{"formula": "Ba3YIn2O6", "sg": "P-3m1", "xc": "r2SCAN meta-GGA", "resistivity–mean free path product along the worst axis [×10⁻¹⁶ Ω m²]": 316}
{"formula": "Mn5ON4", "sg": "No. 71", "xc": "r2SCAN meta-GGA", "resistivity–mean free path product along the worst axis [×10⁻¹⁶ Ω m²]": 19.9}
{"formula": "La2PtSn3", "sg": "Pmm2", "xc": "r2SCAN meta-GGA", "resistivity–mean free path product along the worst axis [×10⁻¹⁶ Ω m²]": 43.8}
{"formula": "RuNi3Y2Ge4", "sg": "No. 115", "xc": "r2SCAN meta-GGA", "resistivity–mean free path product along the worst axis [×10⁻¹⁶ Ω m²]": 64.4}
{"formula": "Zn4MoTi5", "sg": "No. 123", "xc": "r2SCAN meta-GGA", "resistivity–mean free path product along the worst axis [×10⁻¹⁶ Ω m²]": 52.4}
{"formula": "AlAgZr", "sg": "No. 63", "xc": "r2SCAN meta-GGA", "resistivity–mean free path product along the worst axis [×10⁻¹⁶ Ω m²]": 48.2}
{"formula": "Ru3LaSi2", "sg": "No. 191", "xc": "r2SCAN meta-GGA", "resistivity–mean free path product along the worst axis [×10⁻¹⁶ Ω m²]": 51.6}
{"formula": "ZnPtPdLa", "sg": "No. 160", "xc": "r2SCAN meta-GGA", "resistivity–mean free path product along the worst axis [×10⁻¹⁶ Ω m²]": 26.8}